Simulation summary

a single Co adatom on α-cristobalite SiO2(101) with 4.9 Si-H per nm² (unreacted with the surface) was studied in rev-vdW-DF2 (remark: the same calculation in r2SCAN+rVV10 missed its lab check; rests on an intact structure that is metastable against reacting with the surface), where its adatom adsorption energy vs. free atom, sign chosen so that positive means bound equals 0.20 eV. N on Si's site with added H near the interface of SiO2 on Si(001) (model 2) (0.8 Å into the amorphous SiO2 from interface 1) was studied in DFT (r2SCAN) (remark: one site in one model; includes a wider rearrangement of the stack; its rebonding leaves an atom further out short of a bond; its depth differs with its charge; not checked against measurements), where its hydrogen binding energy (positive when bound, relative to the free atom) for a charge-conserving reaction at q = +1 equals 2.19 eV, its binding energy relative to an isolated H atom with the Fermi level at the Si valence band maximum (positive = bound) equals 3.50 eV and its energy required to remove H as a free atom with E_F at the center of the Si bandgap equals 3.88 eV. An O atom (neighbours Ga at 1.88 Å (which has 4 O), In at 2.10 Å (5 O), In at 2.14 Å (5 O); 3.61 Å from the defect) at an O vacancy holding one H (charge -1; as H on metal; the missing O was bonded to 2 In, 1 Ga and 1 Zn; nearest metals In at 1.7 Å, Ga at 2.0 Å, In at 2.4 Å, Zn at 2.7 Å and Zn at 3.4 Å) in amorphous InGaZnO4 with a low mass density of 4.75 g cm⁻³ was studied in HSE06 on r²SCAN geometries (remark: such values missed their lab check; a learned potential made the glass; it may ionize in a larger cell; metals trap two of the electrons, and in HSE06 such forms are almost never as stable as charge +1), where its ¹⁷O QCC (C_Q) equals 5.51 MHz and its EFG tensor asymmetry equals 0.64. Within HSE06 ΔSCF on r²SCAN+rVV10 geometries, a surface Cu atom (bonded to O; 1.0 Å below the adsorbate-free surface's top heavy atom; one of 3 alike) beside reacted SiH2(NHtBu)2 (split into C8H21N2Si (on Cu and O) and OH (with O from the slab, with no bond to the surface)) on pristine Cu2O (111) facet (coverage 0.81 per nm²) (remark: its lab check passed, but had no case like this; another termination may be more stable; the surface is metastable, as it has a lower form; includes a rearrangement of the slab; other products may be lower; less sure for a transition metal in a compound) is found to have a Cu 2p3/2 relative binding energy (substrate line set to zero) of 0.22 eV.